Calculated properties

Formula	Symmetry	Case	Functional	Result	experimental value
cubic Rb$_{2}$GeF$_{6}$(111) slab	-	-	r2SCAN	E$_{vac}$ − E$_{VBM}$ 8.40 eV	-
Cu2MgSiO5	C2/m	temperature: 300, mass of: Mg, mass: 58.7	Boltzmann equation in r2SCAN+U, with Mg's mass set to 58.7	mean relative phonon linewidth at 300 K (BTE, r2SCAN+U, one element's mass changed) 2.50 %; off-diagonal fraction of the phonon thermal conductivity at 300 K in an r2SCAN+U BTE calculation with the mass of one atomic species changed 6.35 %; 4ph share of the total scattering rate of heat-carrying phonons at 300 K (r2SCAN+U phonon BTE, mass substitution on one element) 9.5 %; mean free path Λ$_{50}$ at which the normalised cumulative κ$_{lat}$ reaches 0.5 (r²SCAN+U BTE, one element's mass modified, T = 300 K) 71.4 nm	-
GeSb$_{2}$Se$_{4}$	R3m, No. 160	-	HSE06	calculated E$_{g}$^dir 0.32 eV	-
Ag2InAlTe4	I-4	-	r2SCAN+rVV10	D$_{calc}$ 5.66 g/cm^3; E$_{hull}$ (compound itself excluded from the hull) 0 meV/atom; cohesive energy of the solid 3.20 eV atom⁻¹	-
Tl$_{2}$CoF$_{5}$	P4/mmm, No. 123	-	HSE06 with independent particles	ε$_{∞}$ (HSE06-IPA) 3.00; linear absorption coefficient at a wavelength of 193 nm from HSE06 hybrid-functional bands 37.45 per μm	-
Tl$_{2}$SiSe$_{3}$	P$\bar{1}$, No. 2	-	r2SCAN	D$_{calc}$ 6.21 g/cm^3; E$_{hull}$ (compound itself excluded from the hull) -8 meV/atom; cohesive energy of the solid 3.31 eV atom⁻¹	density = 6.49 g/cm³ (triclinic, X-ray density)
cubic Rb$_{3}$Bi(100) slab	Fm$\bar{3}$m, No. 225	-	r2SCAN+rVV10	surface formation energy 0.35 J/m^2	-
MnFe14Ga	Cmmm	-	r2SCAN	max. atomic moment 3.17 μB; magnetisation μ$_{0M}$ 2.41 T; absolute value of the spin polarization at E$_{F}$ 54 %; ferromagnetic stabilization energy relative to the lowest competing magnetic order 10 meV per magnetic atom	-
WC-type VN	-	-	r2SCAN	magnetization M 0.00 μB/atom	-
Nd$_{5}$ThSb$_{6}$	C2/m, No. 12	-	r2SCAN	intraband plasma energy at the r2SCAN level 2.92 eV; line resistivity at 8 nm linewidth and 300 K (square cross-section, r2SCAN) 77.5 micro-ohm cm; phonon contribution to the resistivity at 77 K (Ziman formula, r2SCAN meta-GGA) 4.41 micro-ohm cm; Drude relaxation time at 300 K (r2SCAN) 23.6 fs; temperature coefficient of the phonon-limited resistivity at 300 K in r2SCAN 0.351 % per K; ρ$_{max}$/ρ$_{min}$ over crystal directions 1.04	-
SrV$_{4}$O$_{10}$	P$\bar{1}$, No. 2	-	r2SCAN, Reuss's bound at 300 K	r2SCAN-calculated K$_{Reuss}$ at 300 K 88.4 GPa	-
CaPd3Si2	C2/m	-	anisotropic Eliashberg theory in r2SCAN	superconducting transition temperature from anisotropic Eliashberg theory with the r2SCAN functional 0.0 K	-